Simulation summary

* bare (110)-oriented tungsten surface, surface W atom (bonded to 10 W, and to O of the adsorbate; level with the adsorbate-free surface's top heavy atom; one of 3 alike) beside the adsorbed product of the step MoO2Cl2 → MoOCl2* + O*, adsorption density 0.88 nm⁻²: r²SCAN+rVV10 (remark: the product may have lower forms) smallest bonded W–W distance 2.68 Å, length of the longest tungsten–tungsten bond 3.17 Å, W–O bond length to the adsorbate 2.05 Å